Simulation summary

Calculations on Mg8Pt2Au (C2/m) with DFT-r2SCAN yield an orbital-resolved DOS at EF for Pt 5d (eV⁻¹ per Pt atom) of 0.13 and an orbital-resolved DOS at EF for Au 5d (eV⁻¹ per Au atom) of 0.041. Calculations on RhPt₅B₃ (C2/m) with DFT-r2SCAN yield an orbital-resolved DOS at EF for Rh 4d (eV⁻¹ per Rh atom) of 0.40, an orbital-resolved DOS at EF for Pt 5d (eV⁻¹ per Pt atom) of 0.19 and an orbital-resolved DOS at EF for B 2p (eV⁻¹ per B atom) of 0.12. Calculations on Sc₅Fe₂Ag (I4/mcm) with DFT-r2SCAN yield an orbital-resolved DOS at EF for Sc 3d (eV⁻¹ per Sc atom) of 0.95, an orbital-resolved DOS at EF for Fe 3d (eV⁻¹ per Fe atom) of 0.51 and an orbital-resolved DOS at EF for Ag 4d (eV⁻¹ per Ag atom) of 0.034. With DFT-r2SCAN, we obtain for Ca₂IrCuAl (Imm2) an orbital-resolved DOS at EF for Ca 3d (eV⁻¹ per Ca atom) of 0.26, an orbital-resolved DOS at EF for Ir 5d (eV⁻¹ per Ir atom) of 0.36, an orbital-resolved DOS at EF for Cu 3d (eV⁻¹ per Cu atom) of 0.068 and an orbital-resolved DOS at EF for Al 3p (eV⁻¹ per Al atom) of 0.66. Calculations on Pd3In2Sb (Cmcm) with DFT-r2SCAN yield an orbital-resolved DOS at EF for Pd 4d (eV⁻¹ per Pd atom) of 0.25, an orbital-resolved DOS at EF for In 5s (eV⁻¹ per In atom) of 0.076, an orbital-resolved DOS at EF for In 5p (eV⁻¹ per In atom) of 0.41, an orbital-resolved DOS at EF for Sb 5s (eV⁻¹ per Sb atom) of 0.059 and an orbital-resolved DOS at EF for Sb 5p (eV⁻¹ per Sb atom) of 0.66. With DFT-r2SCAN, we obtain for V₄W₃Ru (Pmmm) an orbital-resolved DOS at EF for V 3d (eV⁻¹ per V atom) of 0.40, an orbital-resolved DOS at EF for W 5d (eV⁻¹ per W atom) of 0.30 and an orbital-resolved DOS at EF for Ru 4d (eV⁻¹ per Ru atom) of 0.25. With DFT-r2SCAN, we obtain for YPtAl5 (P4/mmm) an orbital-resolved DOS at EF for Y 4d (eV⁻¹ per Y atom) of 0.44, an orbital-resolved DOS at EF for Pt 5d (eV⁻¹ per Pt atom) of 0.15 and an orbital-resolved DOS at EF for Al 3p (eV⁻¹ per Al atom) of 0.23. With DFT-r2SCAN, we obtain for Mg6IrAu5 (Cmmm) an orbital-resolved DOS at EF for Ir 5d (eV⁻¹ per Ir atom) of 0.63 and an orbital-resolved DOS at EF for Au 5d (eV⁻¹ per Au atom) of 0.057. Calculations on Sr₃Ga₂Sn₂ (Immm) with DFT-r2SCAN yield an orbital-resolved DOS at EF for Sr 4d (eV⁻¹ per Sr atom) of 0.33, an orbital-resolved DOS at EF for Ga 4s (eV⁻¹ per Ga atom) of 0.045, an orbital-resolved DOS at EF for Ga 4p (eV⁻¹ per Ga atom) of 0.20, an orbital-resolved DOS at EF for Sn 5s (eV⁻¹ per Sn atom) of 0.003 and an orbital-resolved DOS at EF for Sn 5p (eV⁻¹ per Sn atom) of 0.15. With DFT-r2SCAN, we obtain for CaY2Ag3 (P-3m1) an orbital-resolved DOS at EF for Ca 3d (eV⁻¹ per Ca atom) of 0.43, an orbital-resolved DOS at EF for Y 4d (eV⁻¹ per Y atom) of 0.94 and an orbital-resolved DOS at EF for Ag 4d (eV⁻¹ per Ag atom) of 0.051. Calculations on Ti₂CrPtN (P4/mmm) with DFT-r2SCAN yield an orbital-resolved DOS at EF for Ti 3d (eV⁻¹ per Ti atom) of 0.86, an orbital-resolved DOS at EF for Cr 3d (eV⁻¹ per Cr atom) of 0.47, an orbital-resolved DOS at EF for Pt 5d (eV⁻¹ per Pt atom) of 0.21 and an orbital-resolved DOS at EF for N 2p (eV⁻¹ per N atom) of 0.057. Calculations on Ru2MnGe (P4/mmm) with DFT-r2SCAN yield an orbital-resolved DOS at EF for Ru 4d (eV⁻¹ per Ru atom) of 0.47, an orbital-resolved DOS at EF for Mn 3d (eV⁻¹ per Mn atom) of 0.39, an orbital-resolved DOS at EF for Ge 4s (eV⁻¹ per Ge atom) of 0.027 and an orbital-resolved DOS at EF for Ge 4p (eV⁻¹ per Ge atom) of 0.052. With DFT-r2SCAN, we obtain for LaPd₅Sn (P4/mmm) an orbital-resolved DOS at EF for La 5d (eV⁻¹ per La atom) of 0.17, an orbital-resolved DOS at EF for La 4f (eV⁻¹ per La atom) of 0.024, an orbital-resolved DOS at EF for Pd 4d (eV⁻¹ per Pd atom) of 0.051, an orbital-resolved DOS at EF for Sn 5s (eV⁻¹ per Sn atom) of 0.066 and an orbital-resolved DOS at EF for Sn 5p (eV⁻¹ per Sn atom) of 0.19. Calculations on YMgNi₂In₄ (Amm2) with DFT-r2SCAN yield an orbital-resolved DOS at EF for Y 4d (eV⁻¹ per Y atom) of 0.67, an orbital-resolved DOS at EF for Ni 3d (eV⁻¹ per Ni atom) of 0.39, an orbital-resolved DOS at EF for In 5s (eV⁻¹ per In atom) of 0.045 and an orbital-resolved DOS at EF for In 5p (eV⁻¹ per In atom) of 0.32. Calculations on LaRh2Al5 (Immm) with DFT-r2SCAN yield an orbital-resolved DOS at EF for La 5d (eV⁻¹ per La atom) of 0.53, an orbital-resolved DOS at EF for La 4f (eV⁻¹ per La atom) of 0.099, an orbital-resolved DOS at EF for Rh 4d (eV⁻¹ per Rh atom) of 0.40 and an orbital-resolved DOS at EF for Al 3p (eV⁻¹ per Al atom) of 0.30. Calculations on TiNiPtAl (F-43m) with DFT-r2SCAN yield an orbital-resolved DOS at EF for Ti 3d (eV⁻¹ per Ti atom) of 1.24, an orbital-resolved DOS at EF for Ni 3d (eV⁻¹ per Ni atom) of 1.00, an orbital-resolved DOS at EF for Pt 5d (eV⁻¹ per Pt atom) of 0.36 and an orbital-resolved DOS at EF for Al 3p (eV⁻¹ per Al atom) of 0.33. With r²SCAN+rVV10, we obtain for Rb₂Sc₂Bi₂S (I4/mmm) an orbital-resolved DOS at EF for Sc 3d (eV⁻¹ per Sc atom) of 0.13, an orbital-resolved DOS at EF for Bi 6s (eV⁻¹ per Bi atom) of 0.005, an orbital-resolved DOS at EF for Bi 6p (eV⁻¹ per Bi atom) of 0.47 and an orbital-resolved DOS at EF for S 3p (eV⁻¹ per S atom) of 0.066. With DFT-r2SCAN, we obtain for D019 Mn3Ga (P63/mmc) an orbital-resolved DOS at EF for Mn 3d (eV⁻¹ per Mn atom) of 0.59, an orbital-resolved DOS at EF for Ga 4s (eV⁻¹ per Ga atom) of 0.035 and an orbital-resolved DOS at EF for Ga 4p (eV⁻¹ per Ga atom) of 0.21. Calculations on TaV₁₄W (Cmmm) with DFT-r2SCAN yield an orbital-resolved DOS at EF for Ta 5d (eV⁻¹ per Ta atom) of 0.70, an orbital-resolved DOS at EF for V 3d (eV⁻¹ per V atom) of 1.16 and an orbital-resolved DOS at EF for W 5d (eV⁻¹ per W atom) of 0.48. With DFT-r2SCAN, we obtain for SrLaZn2 (P4/mmm) an orbital-resolved DOS at EF for Sr 4d (eV⁻¹ per Sr atom) of 0.58, an orbital-resolved DOS at EF for La 5d (eV⁻¹ per La atom) of 1.04, an orbital-resolved DOS at EF for La 4f (eV⁻¹ per La atom) of 0.15 and an orbital-resolved DOS at EF for Zn 3d (eV⁻¹ per Zn atom) of 0.008. Calculations on Y8PSe4S3 (R-3m) with DFT-r2SCAN yield an orbital-resolved DOS at EF for Y 4d (eV⁻¹ per Y atom) of 0.62, an orbital-resolved DOS at EF for P 3p (eV⁻¹ per P atom) of 0.054, an orbital-resolved DOS at EF for Se 4p (eV⁻¹ per Se atom) of 0.077 and an orbital-resolved DOS at EF for S 3p (eV⁻¹ per S atom) of 0.046. Calculations on TlCoPaS₃ (Cmcm) with DFT-r2SCAN yield an orbital-resolved DOS at EF for Tl 6s (eV⁻¹ per Tl atom) of 0.002, an orbital-resolved DOS at EF for Tl 6p (eV⁻¹ per Tl atom) of 0.039, an orbital-resolved DOS at EF for Co 3d (eV⁻¹ per Co atom) of 0.62, an orbital-resolved DOS at EF for Pa 6d (eV⁻¹ per Pa atom) of 0.17, an orbital-resolved DOS at EF for Pa 5f (eV⁻¹ per Pa atom) of 0.40 and an orbital-resolved DOS at EF for S 3p (eV⁻¹ per S atom) of 0.051. With DFT-r2SCAN, we obtain for V₅Co₈ (R3̄m) an orbital-resolved DOS at EF for V 3d (eV⁻¹ per V atom) of 0.74 and an orbital-resolved DOS at EF for Co 3d (eV⁻¹ per Co atom) of 0.64. Calculations on Mn₅Fe₃ (Cmmm) with DFT-r2SCAN yield an orbital-resolved DOS at EF for Mn 3d (eV⁻¹ per Mn atom) of 0.38 and an orbital-resolved DOS at EF for Fe 3d (eV⁻¹ per Fe atom) of 0.64. Calculations on K₃FeTe₂O₉ (P3̄m1) with r²SCAN+U yield an orbital-resolved DOS at EF for Fe 3d (eV⁻¹ per Fe atom) of 0.00, an orbital-resolved DOS at EF for Te 5s (eV⁻¹ per Te atom) of 0.003, an orbital-resolved DOS at EF for Te 5p (eV⁻¹ per Te atom) of 0.001 and an orbital-resolved DOS at EF for O 2p (eV⁻¹ per O atom) of 0.051. With DFT-r2SCAN, we obtain for YAu₃Al₇ (R3̄c) an orbital-resolved DOS at EF for Y 4d (eV⁻¹ per Y atom) of 0.28, an orbital-resolved DOS at EF for Au 5d (eV⁻¹ per Au atom) of 0.035 and an orbital-resolved DOS at EF for Al 3p (eV⁻¹ per Al atom) of 0.16. Calculations on La₄SiAs₂Se (P2/m) with r²SCAN+rVV10 yield an orbital-resolved DOS at EF for La 5d (eV⁻¹ per La atom) of 0.12, an orbital-resolved DOS at EF for La 4f (eV⁻¹ per La atom) of 0.023, an orbital-resolved DOS at EF for Si 3p (eV⁻¹ per Si atom) of 0.29, an orbital-resolved DOS at EF for As 4s (eV⁻¹ per As atom) of 0.001, an orbital-resolved DOS at EF for As 4p (eV⁻¹ per As atom) of 0.066 and an orbital-resolved DOS at EF for Se 4p (eV⁻¹ per Se atom) of 0.010. Calculations on BaSr4Pd2 (Ima2) with DFT-r2SCAN yield an orbital-resolved DOS at EF for Ba 5d (eV⁻¹ per Ba atom) of 0.89, an orbital-resolved DOS at EF for Sr 4d (eV⁻¹ per Sr atom) of 0.57 and an orbital-resolved DOS at EF for Pd 4d (eV⁻¹ per Pd atom) of 0.066. With DFT-r2SCAN, we obtain for Hf₆CoP₂ (P6̄2m) an orbital-resolved DOS at EF for Hf 5d (eV⁻¹ per Hf atom) of 0.65, an orbital-resolved DOS at EF for Co 3d (eV⁻¹ per Co atom) of 0.60 and an orbital-resolved DOS at EF for P 3p (eV⁻¹ per P atom) of 0.056. With DFT-r2SCAN, we obtain for CaAu₆In₅ (C2/m) an orbital-resolved DOS at EF for Ca 3d (eV⁻¹ per Ca atom) of 0.33, an orbital-resolved DOS at EF for Au 5d (eV⁻¹ per Au atom) of 0.073, an orbital-resolved DOS at EF for In 5s (eV⁻¹ per In atom) of 0.12 and an orbital-resolved DOS at EF for In 5p (eV⁻¹ per In atom) of 0.47. Calculations on YAg₂Au₈ (C2/m) with DFT-r2SCAN yield an orbital-resolved DOS at EF for Y 4d (eV⁻¹ per Y atom) of 0.58, an orbital-resolved DOS at EF for Ag 4d (eV⁻¹ per Ag atom) of 0.042 and an orbital-resolved DOS at EF for Au 5d (eV⁻¹ per Au atom) of 0.063. With DFT-r2SCAN, we obtain for Ba₂Pd₂Pt (Immm) an orbital-resolved DOS at EF for Ba 5d (eV⁻¹ per Ba atom) of 0.13, an orbital-resolved DOS at EF for Pd 4d (eV⁻¹ per Pd atom) of 0.18 and an orbital-resolved DOS at EF for Pt 5d (eV⁻¹ per Pt atom) of 0.30.